Computed values

When the reaction MoO2Cl2 → MoOCl2* + O* at a full inhibitor layer of pyrrole (bound by pyrrole → C4H4N* + ½ H2; 4.6 per nm²) on clean Mo(110) surface (1.54 nm² of surface per supercell) is calculated with rev-vdW-DF2//r2SCAN+rVV10 (remark: not checked against measurements; includes a rearrangement of the surface; the inhibitors move aside, over an unknown barrier), the E(adsorbed products) − E(separated reactants) is -1.52 eV. When the reaction toluidine → C7H8N* + H* (by C-H scission, with the H going to the surface's N; toluidine = p-toluidine) on TiN(100) (clean surface) (1.16 nm² of surface per supercell) is calculated with RPBE//r2SCAN+rVV10 (remark: not checked against measurements), the E(adsorbed products) − E(separated reactants) is 1.71 eV. We ran RPBE//rev-vdW-DF2 on the TiSi2(131) surface step CH3N(ad) → CH3(ad) + N(ad) (Strukturbericht C54, Si/Ti-terminated, cell edges a < b < c) (remark: not checked against measurements) and found that its reaction energy for separately adsorbed reactants and products is -0.16 eV. When the reaction O-Hf(MeCp)2(OMe)* → O-HfH(MeCp)2* + H2C=O (β-hydride elimination; following O-H* + Hf(MeCp)2Me(OMe) → O-Hf(MeCp)2(OMe)* + CH4; the grafted Hf is bonded to one O of the surface) on SiO2(101) surface (α-cristobalite) bearing 4.9 OH/nm² as single silanols (slab model with a 1.63 nm² lateral cell) is calculated with r2SCAN+rVV10 (remark: not checked against measurements), the overall reaction energy, products separated is 2.66 eV, the reaction energy to the adsorbed products, before desorption is 2.41 eV and the energy of desorption of the gaseous product is 0.25 eV. When the reaction O-H* + (O)2MoCl3* → (O)3MoCl2* + HCl (later ligand exchange; following O-H* + MoCl5 → O-MoCl4* + HCl and then O-H* + O-MoCl4* → (O)2MoCl3* + HCl; the grafted Mo is bonded to two O and one OH of the surface) on hydroxylated α-Al2O3(0001), with 15.3 bridging OH per nm² (1.37 nm² cell) is calculated with RPBE//r2SCAN+rVV10 (remark: not checked against measurements; the initial surface has a lower form), the overall reaction energy, products separated is 0.29 eV and the reaction energy to the adsorbed products, before desorption is 0.18 eV. When the reaction AlH(N(CH3)2)* → Al(N(CH3)2)* + H* on Al-terminated Al3Ti(110) is calculated with rev-vdW-DF2 (remark: this method puts whole depositions too far uphill), the reaction energy for separately adsorbed reactants and products is 0.50 eV. We ran RPBE//rev-vdW-DF2 on the surface reaction BN* → B* + N* on the Si-terminated MnP-type RhSi(011) surface (axes b < a < c) (remark: not checked against measurements) and found that its reaction energy for separately adsorbed reactants and products is 1.98 eV. We ran r2SCAN+rVV10 on the reaction [C4H10O3P]* + MoO2Cl2 → Cl* + [C4H10O3P]MoO2Cl* at a full inhibitor layer of butylphosphonic acid (bound by BuPO3H2 → PC4H10O3* + ½ H2; 5.4 per nm²) on clean Cu(111) surface (1.48 nm² of surface per supercell) (remark: not checked against measurements; a chelated product may be lower) and found that its E(adsorbed products) − E(separated reactants) is -0.36 eV. When the reaction O-H* + HfCp(NMe2)3 → O-Hf(C5H5)(NMe2)2* + HNMe2 (HfCp(NMe2)3 = (cyclopentadienyl)tris(dimethylamido)hafnium) at a full inhibitor layer of hexanethiol (bound by HexSH + OH* → C6H13S* + H2O; 4.2 per nm²), less one molecule per cell, on non-crystalline HfO2 with 6.7 surface OH groups per square nanometer (1.19 nm² of surface per supercell) is calculated with HSE06-D3(BJ)//r2SCAN+rVV10 (remark: not checked against measurements; a surface atom is drawn up, over an unknown barrier; one patch of a glass that a learned potential made), the E(adsorbed products) − E(separated reactants) is 0.27 eV and the ΔE, separated reactants → separated products is 0.21 eV. We ran optB88-vdW//rev-vdW-DF2 on the reaction BN* → B* + N* on Si-terminated PtSi(011) (axes b < a < c) (remark: not checked against measurements; the surface itself rearranges) and found that its reaction energy for separately adsorbed reactants and products is 2.31 eV. We ran rev-vdW-DF2 on the reaction Ru(acac)2(CO)2* + H* → Ru(acac)(CO)2* + Hacac* on Ru(0001) (Hacac: acetylacetone (enol), acac: acetylacetonate) (remark: this method puts whole depositions too far uphill) and found that its reaction energy for separately adsorbed reactants and products is -1.14 eV. We ran HSE06-D3(BJ)//r2SCAN+rVV10 on the reaction [C5H7O2]* + HfCl4 → Cl* + [C5H7O2]HfCl3 at a full inhibitor layer of acetylacetone (enol) (bound by Hacac + NH2* → C5H7O2* + NH3; 3.4 per nm²), less one molecule per cell, on NH2/NH-terminated amorphous Si3N4 (4.3 NH2/nm², 4.3 NH/nm²) (1.16 nm² of surface per supercell) (remark: not checked against measurements; its edge-sharing tetrahedra may be unusually reactive; one patch of a glass that a learned potential made; the slab has a lower form) and found that its E(adsorbed products) − E(separated reactants) is -0.38 eV. We ran rev-vdW-DF2 on the reaction CHNH* → HCN* + H* on Si-terminated HfSi(210) (axes b < c < a) (remark: not checked against measurements) and found that its reaction energy for separately adsorbed reactants and products is 0.23 eV. We ran optB88-vdW//rev-vdW-DF2 on decomposition of adsorbed CHOH to adsorbed CH and adsorbed OH on Al/Ni-terminated NiAl(110) (remark: not checked against measurements) and found that its reaction energy for separately adsorbed reactants and products is -1.23 eV. We ran r2SCAN+rVV10//rev-vdW-DF2 on CH3NCH(a) → CH3NC(a) + H(a) on the Rh(111) facet (remark: not checked against measurements; the slab's lower magnetic state isn't used) and found that its reaction energy for separately adsorbed reactants and products is 0.04 eV. We ran r2SCAN+rVV10 on the reaction SiH2Cl* → SiH2* + Cl* (decomposition of an adsorbed fragment; the group's Cl moves to a surface Si atom that is three or more bonds from its site, and its Si atom bonds to a surface Si atom that is two bonds from its site) at the two atoms of one dimer (Si-SiH2Cl and Si-Cl) on otherwise clean Si(001)-2×1 (2.36 nm² cell) (remark: not checked against measurements) and found that its ΔE_r to the product at the lowest-energy site found is -0.86 eV. When the reaction Mo(OH)Cl4* + H* → MoCl4* + H2O* on Si-terminated Mo3Si(110) is calculated with RPBE//rev-vdW-DF2 (remark: this method puts whole depositions too far uphill), the reaction energy for separately adsorbed reactants and products is 0.09 eV. When the etch step *Pt + *F → PtF(g) (the Pt is an adatom, and takes F from the terrace) on Pt(111) with 0.9 F/nm² on the terrace (periodic surface cell, 1.07 nm² in area) is calculated with rev-vdW-DF2//r2SCAN+rVV10 (remark: not checked against measurements; another form of the site takes a further ligand with no barrier; its electronic state is in doubt; the open-shell product is less sure), the energy of reaction with the products at infinite separation is 3.70 eV. When TiBr2* + H* → TiBr* + HBr* on the Si-terminated TiSi(210) surface (b < c < a) is calculated with rev-vdW-DF2 (remark: this method puts whole depositions too far uphill), the reaction energy for separately adsorbed reactants and products is 2.33 eV. When the reaction CH3Cl* → CH3* + Cl* on Al-terminated RuAl(100) is calculated with optB88-vdW//rev-vdW-DF2 (remark: not checked against measurements), the reaction energy for separately adsorbed reactants and products is -2.43 eV. We ran r2SCAN+rVV10 on the reaction [C6H5N]H* + Hf(NMe2)4 → [C6H5N]Hf(NMe2)3* + HNMe2 (Hf(NMe2)4 = tetrakis(dimethylamido)hafnium) at a full inhibitor layer of aniline (bound by aniline + OH* → C6H6N* + H2O; 3.9 per nm²), less one molecule per cell, on non-crystalline Ta2O5 with 4.7 surface OH groups per square nanometer (1.27 nm² of surface per supercell) (remark: not checked against measurements; one patch of a glass that a learned potential made; the slab has a lower form) and found that its E(adsorbed products) − E(separated reactants) is -0.59 eV and its ΔE, separated reactants → separated products is -0.27 eV. We ran r2SCAN+rVV10//rev-vdW-DF2 on the reaction SiH2Cl2* → SiH2Cl* + Cl* on Si-terminated tetragonal WSi2(112) (remark: not checked against measurements) and found that its reaction energy for separately adsorbed reactants and products is -1.41 eV. We ran PBE0-D3(BJ) on r2SCAN+rVV10 geometries on the reaction Si-O + H2O → Si-OH + H-O of one molecule with one Si-O bond in amorphous Hf2Si2O5N2 (at one 1.59 Å bond picked as typical, with the attacked Si bonded to 3 O and 1 N, and the leaving O to 2 Si at an angle of 171° to the bond) (remark: the same calculation in r2SCAN+rVV10 missed its lab check on reaction energies; a learned potential made the glass; other bonds change too; the search is unsure in glasses with a metal; the attacked bond doesn't fully break) and found that its product-state energy with the free molecule plus empty glass as the zero of energy (negative = more stable) is 0.88 eV. We ran PBE0-D3(BJ) on r2SCAN+rVV10 geometries on the reaction Si-N + HF → Si-F + H-N of one molecule with one Si-N bond in amorphous SiBCN with 8% H (modelled as Si28B24N54C8H10) (lowest found in a search over such bonds) (remark: the same calculation in r2SCAN+rVV10 missed its lab check on reaction energies; the glass is a bond-switching model; this glass's gap and easiest reactions may be those of defects) and found that its product-state energy with the free molecule plus empty glass as the zero of energy (negative = more stable) is -2.98 eV.